DFT results

Crystal  System  Method  Remark  Result
LaAlO3 with an amorphous structure  one N2 molecule, closest guest–host pair N···O at 2.56 Å, in one cell's bottleneck centred 1.44 Å from the nearest atom of the glass without the guest  rev-vdW-DF2 on r2SCAN+rVV10 geometries  not checked against measurements; a learned potential made the glass; bonds of the glass change; what the saddle joins is unconfirmed; the barrier is only a lower bound for its path; a lower path may be missing; counted from a lower form of the glass; the top is approximate, as no saddle converged  barrier to diffusion (highest point of the easiest path through the glass, relative to the lowest site) 2.18 eV
Ta3N5 with an amorphous structure  one Ar atom  r2SCAN on r2SCAN+rVV10 geometries  not checked against measurements; a learned potential made the glass; in some cells a lower path may be missing, or what the saddle joins is unconfirmed, or the barrier is only a lower bound for its path, or counted from a lower form of the glass  barrier to diffusion (highest point of the easiest path through the glass, relative to the lowest site, median over 5 cells) 4.70 eV
TiSi2O6 with an amorphous structure  one Xe atom  rev-vdW-DF2 on r2SCAN+rVV10 geometries  not checked against measurements; a learned potential made the glass; in some cells counted from a lower form of the glass  barrier to diffusion (highest point of the easiest path through the glass, relative to the lowest site, median over 5 cells) 2.85 eV
La2Si2O7 with an amorphous structure  one N2 molecule, at one cell's bottleneck, in a ring of 2 La, 3 Si and 5 O atoms, centred 0.7 Å from the nearest atom of the undisturbed glass, closest contact N to O 2.47 Å  rev-vdW-DF2 on r2SCAN+rVV10 geometries  not checked against measurements; a learned potential made the glass; bonds of the glass change; a lower site may be missing  barrier to diffusion (highest point of the easiest path through the glass, relative to the lowest site) 2.28 eV
Hf2Si2O5N2 with an amorphous structure  one He atom  r2SCAN on r2SCAN+rVV10 geometries  not checked against measurements; a learned potential made the glass; in some cells a structure isn't fully relaxed  barrier to diffusion (highest point of the easiest path through the glass, relative to the lowest site, median over 5 cells) 0.86 eV
ZnSnO3 with an amorphous structure  one H2O molecule, at one cell's bottleneck, in a ring of 3 Sn, 2 Zn and 5 O atoms, centred 1.67 Å from the nearest atom of the undisturbed glass, closest contact H to O 1.27 Å  r2SCAN+rVV10  not checked against measurements; a learned potential made the glass; bonds of the glass change; for the intact gas, which may also react with the glass; the energy may include a settling of the glass; a lower site may be missing  barrier to diffusion (highest point of the easiest path through the glass, relative to the lowest site) 3.14 eV